Computed values

crystal  space group  case  method  remark  total reaction energy per atom removed [eV]
(10-14)-oriented MgCl2 surface  -  reaction Mg* + 2 Cl* + CH4(g) → Mg vacancy + MgCl(CH3)(g) + HCl(g) at a top Mg atom (originally bonded to 5 Cl), A = 1.56 nm² per surface cell  r2SCAN+rVV10  this method missed its lab check on which materials etch  5.64
fluorinated β-Ga2O3(010), with 11.6 F per nm²  -  reaction Ga* + 3 F* + 2 SiCl4(g) → Ga vacancy + GaFCl2(g) + 2 SiFCl3(g) at a top Ga atom (originally bonded to 3 F and 2 O), 1.37 nm² cell  ωB97M-V//r2SCAN+rVV10  r2SCAN+rVV10 missed its lab check on which materials etch; the surface is metastable, as it has a lower form  3.04
(10-10)-oriented LaCl3 surface  -  reaction La* + 3 Cl* + THF(g) → La vacancy + LaCl3(THF)(g) at a top La atom (originally bonded to 8 Cl), A = 1.96 nm² per surface cell  rev-vdW-DF2//r2SCAN+rVV10  not checked against measurements  3.24
(0001) surface of ruthenium with one adatom  -  reaction Ru* + 2 CO(g) → Ru(CO)2(g) at the added Ru atom (originally bonded to 3 Ru), A = 1.57 nm² per surface cell  r2SCAN+rVV10  not checked against measurements  0.49
fluorinated bixbyite Y2O3(111), with 3.1 F per nm²  -  reaction Y* + 3 F* + 3 Al(CH3)3(g) → Y vacancy + Y(CH3)3(g) + 3 AlF(CH3)2(g) at a top Y atom (originally bonded to 3 O and 3 F), 1.94 nm² cell  RPBE//r2SCAN+rVV10  r2SCAN+rVV10 missed its lab check on which materials etch  7.98
β-ZrF4(100)  -  reaction Zr* + 4 F* + 2 HCl(g) → Zr vacancy + ZrF2Cl2(g) + 2 HF(g) at a top Zr atom (originally bonded to 6 F), 1.54 nm² cell  HSE06-D3(BJ)//r2SCAN+rVV10  r2SCAN+rVV10 missed its lab check on which materials etch  3.39
bulk crystalline HfF4  C2/c  etch reaction HfF4(s) + 2 Hacnac(g) → HfF2(acnac)2(g) + 2 HF(g) (acnac = 4-iminopent-2-en-2-olate)  HSE06-D3(BJ)//r2SCAN+rVV10  only r2SCAN+rVV10 has a lab check's verdict  2.12
fluorinated α-phase Al2O3(0001) with 15.3 F per square nanometre  -  reaction Al* + 3 F* + PMe3(g) → Al vacancy + AlF3(PMe3)(g) at a top Al atom (originally bonded to 3 O and 3 F), A = 1.37 nm² per surface cell  ωB97M-V//r2SCAN+rVV10  not checked against measurements  3.14
Cu(111) with an adatom  -  reaction Cu* + 2 HCl(g) + N2H4(g) → CuCl2(N2H4)(g) + H2(g) at the added Cu atom (originally bonded to 3 Cu), 1.37 nm² cell  RPBE//r2SCAN+rVV10  not checked against measurements  -0.71
bulk NiO  Fm-3m  etch reaction NiO(s) + 2 Hacac(g) → Ni(acac)2(g) + H2O(g)  RPBE//r2SCAN+rVV10  only r2SCAN+rVV10 has a lab check's verdict; another spin state is close in energy  -0.69
bulk crystalline AlF3  R-3c  etch reaction AlF3(s) + NH3(g) → AlF2(NH2)(g) + HF(g)  r2SCAN+rVV10  -  4.29
(10-14)-oriented NiCl2 surface  -  reaction Ni* + 2 Cl* + Hacac(g) → Ni vacancy + NiCl(acac)(g) + HCl(g) at a top Ni atom (originally bonded to 5 Cl), A = 1.44 nm² per surface cell  rev-vdW-DF2//r2SCAN+rVV10  r2SCAN+rVV10 missed its lab check on which materials etch  2.61
amorphous HfO2 film surface carrying 6.7 fluorine atoms per nm²  -  reaction Hf* + 4 F* + 4 Hhfac(g) → Hf vacancy + Hf(hfac)4(g) + 4 HF(g) at a top Hf atom (originally bonded to 5 F and 1 O), A = 1.19 nm² per surface cell  RPBE//r2SCAN+rVV10  r2SCAN+rVV10 missed its lab check on which materials etch; one patch of a glass that a learned potential made; the surface is metastable, as it has a lower form  2.83
surface-fluorinated monoclinic HfO2(-111) (F coverage: 18.3 atoms/nm²)  -  reaction Hf* + 4 F* + 2 Ga(NMe2)3(g) → Hf vacancy + HfF2(NMe2)2(g) + 2 GaF(NMe2)2(g) at a top Hf atom (originally bonded to already come out onto the surface, 6.3 Å from its site, and has 6 F), reconstructed surface, 1.31 nm² cell  HSE06-D3(BJ)//r2SCAN+rVV10  r2SCAN+rVV10 missed its lab check on which materials etch; the surface has many rebuilt forms, and lower ones may exist; the surface is metastable, as it has a lower form  3.41
bulk ZnCl2  Pna21  etch reaction ZnCl2(s) + CH3OH(g) → ZnCl(OCH3)(g) + HCl(g)  RPBE//r2SCAN+rVV10  only r2SCAN+rVV10 has a lab check's verdict  1.46
bulk Co  P63/mmc  etch reaction Co(s) + 2 CO(g) → Co(CO)2(g)  RPBE//r2SCAN+rVV10  only r2SCAN+rVV10 has a lab check's verdict  0.63
(110)-oriented MgF2 surface  -  reaction Mg* + 2 F* + CO(g) → Mg vacancy + MgF2(CO)(g) at a top Mg atom (originally bonded to 5 F), A = 1.58 nm² per surface cell  rev-vdW-DF2//r2SCAN+rVV10  not checked against measurements  5.00
six-coordinated surface site of ScF3(100)  -  reaction Sc* + 3 F* + 3 Al(CH3)3(g) → Sc vacancy + Sc(CH3)3(g) + 3 AlF(CH3)2(g) at a top Sc atom (originally bonded to 6 F), A = 1.62 nm² per surface cell  RPBE//r2SCAN+rVV10  r2SCAN+rVV10 missed its lab check on which materials etch; includes a rearrangement of the surface; the vacancy's form may be peculiar to r2SCAN+rVV10  5.93
(001)-oriented SnF4 surface  -  reaction Sn* + 4 F* + 2 CH4(g) → Sn vacancy + SnF2(CH3)2(g) + 2 HF(g) at a top Sn atom (originally bonded to 6 F), A = 1.65 nm² per surface cell  HSE06-D3(BJ)//r2SCAN+rVV10  r2SCAN+rVV10 missed its lab check on which materials etch  4.82
bare wz-ZnO(10-10)  -  reaction Zn* + 2 HCl(g) + pyridine(g) → Zn vacancy holding 2 H + ZnCl2(py)(g) (py = pyridine) at a top Zn atom (originally bonded to 3 O), A = 1.34 nm² per surface cell  HSE06-D3(BJ)//r2SCAN+rVV10  not checked against measurements  -2.32
clean hexagonal La2O3(0001) surface  -  reaction La* + 3 CH3OH(g) → La vacancy holding 3 H + La(OCH3)3(g) at a top La atom (originally bonded to 6 O), A = 1.20 nm² per surface cell  RPBE//r2SCAN+rVV10  r2SCAN+rVV10 missed its lab check on which materials etch  0.03
CuCl2(001)  -  reaction Cu* + 2 Cl* + N2H4(g) → Cu vacancy + CuCl2(N2H4)(g) at a top Cu atom (originally bonded to 4 Cl), 1.67 nm² cell  rev-vdW-DF2//r2SCAN+rVV10  not checked against measurements; a lower magnetic state may exist; its electronic state is in doubt  1.52
fluorinated rutile SnO2(110), with 9.3 F per nm²  -  reaction Sn* + 4 F* + 3 SiH4(g) → Sn vacancy + SnH3F(g) + 3 SiH3F(g) at a top Sn atom (originally bonded to 5 O and 1 F), 1.29 nm² cell  rev-vdW-DF2//r2SCAN+rVV10  r2SCAN+rVV10 missed its lab check on which materials etch; sensitive to the slab's thickness  2.34
glassy ZrF4  -  reaction Zr* + 4 F* + 2 Al(CH3)3(g) → Zr vacancy + ZrF2(CH3)2(g) + 2 AlF(CH3)2(g) at a top Zr atom (originally bonded to 6 F), A = 1.39 nm² per surface cell  ωB97M-V//r2SCAN+rVV10  r2SCAN+rVV10 missed its lab check on which materials etch; one site of one small amorphous model  3.51
six-coordinated surface site of GaF3(01-12)  -  reaction Ga* + 3 F* + Sn(acac)2(g) → Ga vacancy + GaF2(acac)(g) + SnF(acac)(g) at a top Ga atom (originally bonded to 6 F), A = 2.01 nm² per surface cell  ωB97M-V//r2SCAN+rVV10  r2SCAN+rVV10 missed its lab check on which materials etch  3.13
(100)-oriented LiF surface  -  reaction Li* + F* + Zn(C2H5)2(g) → Li vacancy + Li(C2H5)(g) + ZnF(C2H5)(g) at a top Li atom (originally bonded to 5 F), A = 1.18 nm² per surface cell  HSE06-D3(BJ)//r2SCAN+rVV10  r2SCAN+rVV10 missed its lab check on which materials etch  5.76
MnCl2(10-14)  -  reaction Mn* + 2 Cl* + 2 CO(g) → Mn vacancy + MnCl2(CO)2(g) at a top Mn atom (originally bonded to 5 Cl), 1.58 nm² cell  RPBE//r2SCAN+rVV10  not checked against measurements; another spin state is close in energy  0.55
bulk CoCl2  R-3m  etch reaction CoCl2(s) + 2 CH3OH(g) → Co(OCH3)2(g) + 2 HCl(g)  RPBE//r2SCAN+rVV10  only r2SCAN+rVV10 has a lab check's verdict  2.16
fluorine-terminated bixbyite-type In2O3(111) with a F surface density of 3.4 nm⁻²  -  reaction In* + 3 F* + Zn(C2H5)2(g) → In vacancy + InF2(C2H5)(g) + ZnF(C2H5)(g) at a top In atom (originally bonded to 3 O and 3 F), A = 1.78 nm² per surface cell  rev-vdW-DF2//r2SCAN+rVV10  r2SCAN+rVV10 missed its lab check on which materials etch  4.62